Calculated properties

Compound	Space group	Case	observed	Functional	Remark	Result
delta-Pd2Al3	P-3m1	(10-10) surface, 18.2 Å film	-	hybrid DFT (HSE06)	-	E_vac − EF 4.5 eV
LuNi2Al5	Immm	-	-	DFT (r2SCAN)	-	electronic density of states near the Fermi level (within about 0.4 eV) 0.302 states/eV per atom
BiMgS2Br	-	film with its surfaces parallel to the (100) planes, slab thickness of about 13 Å, indexed in the ordered cell, Bi atoms nearest the surface replaced with Sb	-	hybrid DFT (HSE06)	-	ionization potential (IP) 6.2 eV
Ga2Mg5Ca	Immm	silicon dopant on a gallium site (SiGa), 1 of 6 replaced	-	MS-B86bl	doubtful: it includes the strain energy of another functional's geometry	substitution energy E_sub 0.1 eV
LiMnSb	P4/nmm	neutral H interstitial, 24-atom cell	-	DFT (r2SCAN)	-	total spin moment per cell 1 μB; largest local magnetic moment (spin contribution) 4.353 μB
HgPb2O2Cl2	C2/m	two-dimensional structure, 2-layer stack	-	r²SCAN+rVV10	-	ionization potential (IP) 6.2 eV
CoFeVTi	F-43m	zirconium dopant on a titanium site (Zr_Ti), 1 of 8 replaced	-	PET-OMat-S (machine-learned potential)	-	substitution energy E_sub 0.7 eV
tetragonal Nb4N3	-	phosphorus dopant on a nitrogen site (PN) (site 2 of 2), 1 of 15 replaced	-	HSE12s	-	electronic density of states near the Fermi level (within about 0.4 eV) 0.355 states/eV per atom
Ru5MnLa3Sb6	Cmm2	small pair separation	-	PBEsol+DMFT	-	long-time d-shell moment in the paramagnet (maximum over sites) 3.253 μB; maximum equal-time d-shell moment 3.440 μB
TaNb2	I4/mmm	-	-	MACE-MPA-0 (machine-learned potential)	-	formation energy 0.0 eV/atom
CuSbSF2	Cmcm	-	-	hybrid DFT (HSE06)	-	mass per unit volume 4.746 g/cm³; mean NN distance 2.142 Å; a 3.904 Å; lattice constant c 7.151 Å; average distance from Sb to its 8 nearest neighbors 2.561 Å
Ni6TaHf	P-6m2	palladium dopant on a nickel site (PdNi) (site 1 of 2), 1 of 18 replaced	-	HISS	-	electronic density of states near the Fermi level (within about 0.4 eV) 0.255 states/eV per atom
Zr2N2O	I4/mmm	neutral zirconium self-interstitial (Zr_i), 25-atom simulation cell, with respect to the elemental phases	-	r²SCAN+D3(BJ)-ATM	doubtful: it includes the strain energy of another functional's geometry	energy of formation 1.8 eV
GaV5Ge2	C2/c	neutral vacancy on the vanadium sublattice (v_V) (6-fold site), 32-atom host supercell	-	DFT (PBEsol)	-	electronic density of states near the Fermi level (within about 0.4 eV) 0.862 states/eV per atom
CeBr3	P63/m	(0001) surface, 12.9 Å film	-	DFT (PBEsol)	-	ionization potential (IP) 4.5 eV
tetragonal BiOBr	P4/nmm	sheet, 1 layer	bulk BiOBr (P4/nmm): band gap = 2.7 eV	evGW0@PBEsol	-	theoretical band gap 4.1 eV